Computed values

4H-silicon carbide in P6_3mc, hexagonal, Be dopant on a C site (Be_C), 4H structure, beryllium relaxes away from the quasi-cubic carbon site to resemble an interstitial next to a vacancy, net charge +4, ignoring scattering by free carriers, mean over all directions by PBEsol (partly with r2SCAN force constants) + T-matrix and Boltzmann transport (remark: the same calculation in r2SCAN missed its lab check on dopants that give free carriers; the defect's scattering is probably a little low; rough, as it's largely extrapolated to long waves; from a small supercell, whose images affect the defect strongly) => lattice thermal conductivity at 300 K for a defect concentration of 1 × 10²¹ cm⁻³ 77.5 W m⁻¹ K⁻¹
magnesia in Fm-3m, cubic, Br dopant on an O site (Br_O), q = +1, defect density 1×10²⁰ cm⁻³, without phonon-carrier scattering by PBEsol (partly with r2SCAN force constants) + T-matrix and Boltzmann transport (remark: the same calculation in r2SCAN missed its lab check on dopants that give free carriers) => κ_lat at 300 K with the defects modeled as pure mass disorder 45.1 W m⁻¹ K⁻¹
wurtzite beryllia, Hf dopant on a Be site (Hf_Be), defects of charge +2 at 1×10²⁰ cm⁻³, no scattering by free electrons or holes, mean over crystal directions by HSE06 (partly with r2SCAN force constants) + T-matrix and Boltzmann transport (remark: the same calculation in r2SCAN missed its lab check on dopants that give free carriers; the defect's scattering is probably a little low; rough, as a distortion around the defect is nearly unstable) => lattice thermal conductivity at 300 K with defect scattering from force-constant changes only 155 W m⁻¹ K⁻¹
zinc-blende InP in F-43m, Gd on In's site, neutral, 1e20 defects/cm³ by HSE06 (partly with r2SCAN force constants) + T-matrix and Boltzmann transport (remark: the same calculation in r2SCAN missed its lab check) => κ_lat at 300 K with the defects modeled as pure mass disorder 48.4 W m⁻¹ K⁻¹, lattice thermal conductivity at 300 K with defect scattering from force-constant changes only 29.3 W m⁻¹ K⁻¹